{"compound": "MgAl₂Se₄", "space_group": "Cccm, #66", "method": "LDA", "electron band mass [mₑ]": 0.14}